At the RPBE level, diffusion of the pair of substitutional Fe and a vacancy on Ti sites in bulk rock-salt TiN (remark: not checked against measurements) shows a migration activation energy of 2.78 eV.
According to ωB97X-D3(BJ), gaseous SiMe(NH2)3 (name: triamino(methyl)silane) has a vibrational zero-point energy of 3.166 eV.
According to HSE06 ΔSCF on r²SCAN+rVV10 geometries, a C atom (in C2H6N; bonded to 3 H and N; 2.1 Å above the adsorbate-free surface's top heavy atom) of reacted Sn(NMe2)4 (split into C6H18N3Sn (on Si) and C2H6N (on Si)) on p(2×2) asymmetric-dimer reconstruction of clean Si(100) (surface coverage 0.85 nm⁻²) (remark: not checked against measurements; other products may be lower) has a C 1s binding energy shift with respect to C bound to 3 H and one N in gas-phase TDMASn of 0.03 eV.
According to TASK on r²SCAN geometries, InP (F-43m) at a substitutional Be doping level of 7.3×10²⁰ cm⁻³ (In-site dopant fraction x = 3.7%) (neutral dopant repeated periodically, cell clamped at the dopant-free r2SCAN+rVV10 lattice, SO coupling ignored) (remark: not checked against measurements) has a band velocity renormalization v/v_undoped at the Fermi surface (corrected for Brillouin-zone folding) of 0.97, an unfolded spectral weight at the Fermi level of 98 %, a fraction of the band's weight on beryllium at the Fermi surface of 0.4 % and a contribution of the replaced host atom to the band at the Fermi surface before doping of 0.9 %.
At the r²SCAN + Landauer transport level, the Si impurity in the coherent twin boundary (Σ3 [1-10](111) symmetric tilt) of FCC Rh (occupying Rh lattice sites, 5.33 solutes per nm²) (remark: this method missed its lab check on pure metals' clean boundaries; may not be converged) shows an additional specific resistance due to the solute of 0.3 fΩ m², a specific resistance of 0.373 fΩ m², a R̄ of 45.3 % and an areal Landauer conductance of 1.213 ×10¹⁵ S/m².
At the DFT-r2SCAN level, a Zn atom (bonded to 4 O; to 5 O without the defect; 2.58 Å from the defect) at interstitial H (charge -1; as a hydroxyl; nearest metals Zn at 2.6 Å, Ga at 2.7 Å, In at 2.7 Å, Zn at 2.8 Å and Ga at 2.8 Å) in amorphous InGaZnO4 (remark: such values missed their lab check; a learned potential made the glass; metals trap two of the electrons, and in HSE06 such forms are almost never as stable as charge +1) shows a C_Q(⁶⁷Zn) of 22.8 MHz and an EFG asymmetry parameter η of 0.32.
According to B3LYP-D4/C-PCM, the aqueous cleavage of the Si-N bond of Si(NH2)3-N(CH3)SiH3 (a cluster model of SiCN) by F⁻ (3 further explicit waters, etchant at 1 mol/L, associative path) (remark: this method missed its lab check; ωB97M-V's Si-N barriers are far below those from measured etch rates) has a ΔG at 25 °C from the lower to the upper of the two points defining the ωB97M-V barrier of 93.1 kJ mol⁻¹.
According to r²SCAN+rVV10, coherently strained Mo on V(110) has a misfit strain ε_m of the film, referenced to its own bcc (110) (tensile positive) of -5.3 %.